Computed values

Within r2SCAN+rVV10, C5H5AgO4 (space group P21) is found to have an Ag 4d PDOS per atom integrated over occupied states of 9.9, an occupied Ag 4d band centre relative to the VBM of -1.97 eV, a H 1s PDOS per atom integrated over occupied states of 0.7, an occupied H 1s band centre relative to the VBM of -5.87 eV, a C 2p PDOS per atom integrated over occupied states of 2.4 and an occupied C 2p band centre relative to the VBM of -5.95 eV.

MgZn5 (space group P6/mmm) was studied in r²SCAN, where its ⟨V_Bader⟩(Mg) equals 7.3 Å³ and its ⟨V_Bader⟩(Zn) equals 17.6 Å³.

Within r2SCAN+rVV10 shifted to the HSE06 gap, Cs2CuBr3 (space group C2/c) is found to have a photon energy at which the direct absorption coefficient reaches 1 μm⁻¹ of 4.08 eV, a theoretical blueshift of the absorption onset from the bandgap of 0.08 eV, a photon energy at which the direct absorption coefficient reaches 10 μm⁻¹ of 5.42 eV, an α_direct at λ = 589 nm of 0.00 per μm and a limiting efficiency of a 0.5-micrometre-thick solar cell based on the direct absorption spectrum of 0.0 %.

NiRhAs (space group P4/nmm) was studied in r²SCAN, where its As 4p PDOS per atom integrated over occupied states equals 3.5 and its band center ε_4p − E_F of occupied As states equals -5.61 eV.

Nb3Ag (space group Cmmm) was studied in r²SCAN, where its heat of formation equals 0.07 eV atom⁻¹.

Within r2SCAN+rVV10, MnSnS4 (space group P2/m) is found to have a theoretical V(∂E_g^dir/∂V) of 3.10 eV, a logarithmic derivative of the magnetic moment with respect to volume of 0.23 and a bulk modulus under hydrostatic loading of 26.8 GPa.

AgZrGe2O7 (space group C2) was studied in r²SCAN, where its electron effective mass at 4° from the a axis equals 4.7 m_e, its electron effective mass along a direction 4° from the reciprocal axis c* equals 13 m_e and its electron effective mass along the b axis equals 19 m_e.

Within r2SCAN+U, Mg30CoAlO32 (space group P4/mmm) is found to have a Co-site V_zz of 5.63 ×10²¹ V/m², a quadrupole asymmetry parameter for cobalt of 0.00, a magnitude of C_Q(Co) of 57.2 MHz, a highest ν_NQR(Co) of 12.3 MHz, an Al-site V_zz of -2.37 ×10²¹ V/m² and a quadrupole asymmetry parameter for aluminum of 0.00.